clean (001) surface of monoclinic HfO2, ordered monolayer of the amine C8H19N (R-NH2 → RNH2*, R = octyl), packing density 2.53 molecules/nm², 2 per supercell by rev-vdW-DF2 (remark: not checked against measurements; includes a rearrangement of the surface) → grafting energy per molecule from the vapour onto the ungrafted surface (favourable when negative) -2.34 eV, reaction energy per unit area relative to the uncoated surface and gas-phase molecules (negative = favorable) -5.9 eV/nm²